Computed values

formula & symmetry & theory & average volume per atom [Å³ per atom] \\
\hline
ScCuF$_{4}$ & R$\bar{3}$m, #166 & DFT (r2SCAN) & 11.7 \\